Simulation summary

tetragonal SnPbO2 (P4mm), biaxial ε∥ = -4.5%, (001) plane by DFT (LDA) (remark: without LO-TO splitting) -> highest-frequency Γ mode without LO–TO splitting 527 1/cm
La3Sc2N5 (C2/m), +1.5% biaxial strain in the (001) plane by DFT-PBEsol -> volume per atom 15.6 Å3/atom
SnIn2Se4 (I-4m2), on the lattice of SnAs2Se4 by DFT-r2SCAN -> average nearest-neighbor distance 2.734 Å, average distance from the In site to its 6 nearest neighbors 2.764 Å
cubic Mg (Fm-3m) by DFT (LDA) -> near-Fermi-level density of states (DOS, window half-width ≈ 0.2 eV) 0.454 states/eV per atom, energy difference ΔE with respect to the R-3m phase 13.27 meV per atom, shear modulus (VRH average) 18.46 GPa, Hill-averaged Young's modulus 48.25 GPa, VRH Poisson's ratio 0.307, polycrystalline longitudinal sound velocity 5.960 km s⁻¹; vs experiment: Mg (P63/mmc): shear modulus 17 GPa (298 K, annealed), Poisson's ratio 0.291 (293 K, isotropic aggregate), longitudinal speed of sound 5760 m/s, or 5.76 km/s; Mg (hcp, P63/mmc): Young's modulus 44.8 GPa
cubic La3AlN (Pm-3m), keeping the Er3AlN lattice by DFT-PBE -> near-Fermi-level density of states (DOS, window half-width ≈ 0.2 eV) 0.457 states/eV per atom
monoclinic Y2ScInN4 (P2/m) by DFT-HSE06 -> calculated smallest valence-to-conduction band gap at the same k-point 1.845 eV
HfZrGeSiO8 (I-4) by SevenNet-0+D3(BJ) (machine-learned potential) -> bulk modulus B 228 GPa
rhombohedral BiRuAl2Se6 (R3), under 5 GPa by CHGNet 0.3.0 (machine-learned potential) -> volume per atom 21.2 Å3/atom